r2SCAN run on Ba9Y2Si6O24 (R-3), (10-11) surface finished: E_surf = 0.90 J m⁻²
r2SCAN run on PdHg7Rb16F32 (1 0 0) (P4/mmm, tetragonal) finished: E_surf = 0.25 J m⁻²
r2SCAN+rVV10 run on Al8In3CoSb12 (0 1 -1) (P1, triclinic) finished: E_surf = 0.79 J m⁻²
r2SCAN run on RuTiGe (2 1 1) (Ima2, orthorhombic) finished: E_surf = 2.12 J m⁻²
r2SCAN run on Zr3YN (2 2 1) (Pm-3m, cubic) finished: E_surf = 1.43 J m⁻²
r2SCAN run on Pt5Er (20-21) (P6/mmm, hexagonal) finished: E_surf = 1.60 J m⁻²
r2SCAN+rVV10 run on PtPd2Ti2 (0 1 0) (Cmcm, orthorhombic) finished: E_surf = 1.98 J m⁻²
r2SCAN run on Zn6Au4La (11-21) (P-6m2, hexagonal) finished: E_surf = 1.05 J m⁻²
r2SCAN run on Ni5B3 (1 0 2) (I4/mcm, tetragonal), no spin finished: E_surf = 2.18 J m⁻²
r2SCAN run on Hf5MgN6 (1 0 -1) (C2/m, monoclinic) finished: E_surf = 1.64 J m⁻²
r2SCAN run on AgIn(SeO4)2 (C2/m), (112) surface finished: E_surf = 0.38 J m⁻²
r2SCAN run on Sc5Te4 (1 2 0) (I4/m, tetragonal) finished: E_surf = 0.45 J m⁻²
r2SCAN+rVV10 run on La2RhSi (R3m), (0001) surface finished: E_surf = 0.47 J m⁻²
r2SCAN run on Mn2Al13 (P-1), (01-1) surface finished: E_surf = 1.13 J m⁻²
r2SCAN+rVV10 run on LaGeSbO6 (10-11) (P312, trigonal) finished: E_surf = 1.26 J m⁻²
r2SCAN run on stannite CdCu2SiTe4 (0 0 1) (I-42m, tetragonal) (remark: may be polar) finished: E_surf = 0.84 J m⁻²
r2SCAN run on MoSc (1 1 1) (Fd-3m, cubic) finished: E_surf = 1.31 J m⁻²
r2SCAN run on Y3Cu9Al2 (Immm), (123) surface finished: E_surf = 1.34 J m⁻²
r2SCAN+rVV10 run on In3BiTe2 (0 0 1) (I4/mmm, tetragonal) finished: E_surf = 0.45 J m⁻²
r2SCAN run on Co8MnY3 (01-15) (R-3m, rhombohedral) (remark: perhaps lowered by a distortion) finished: E_surf = 1.72 J m⁻²
r2SCAN+rVV10 run on Bi6In2Ba5 (1 1 0) (Pbam, orthorhombic) finished: E_surf = 0.55 J m⁻²
r2SCAN run on Zn2Zr3O8 (P63mc), (10-12) surface finished: E_surf = 1.18 J m⁻²
r2SCAN run on AgCu2Pd2Y (1 0 1) (Imm2, orthorhombic) finished: E_surf = 1.46 J m⁻²
r2SCAN run on HfZr4N (P63/mmc), (10-10) surface finished: E_surf = 1.85 J m⁻²